| Formula | System | Functional | Remark | Desorption energy E_des of the volatile product [eV] |
|---|---|---|---|---|
| hydroxylated α-cristobalite SiO2(101) (4.9 OH/nm², single silanols) | etch step (*CH2)(*O)2SiF + HF(g) + H2O(g) → (*CH2)(*O)SiF2 + *OH + H2O(g) (HF breaking the Si-O back bond, with H2O as the proton's relay; CH2 in place of one of the site's O neighbours), in-plane cell area of 1.63 nm² | HSE06-D3(BJ)//r2SCAN+rVV10 | not checked against measurements; a better way to the gas may need less | 0.48 |